Computed values

When Hf2 O7 S1 Si2 (Cm) (+1.8% shear strain between [100] and [010]) is calculated with DFT (PBEsol), the computed smallest valence-to-conduction band gap at the same k-point is 3.677 eV.
We ran DFT (PBEsol) on ordered Sc0.5In0.5N (P4/mmm) and found that its atomic volume is 12.1 A^3/atom.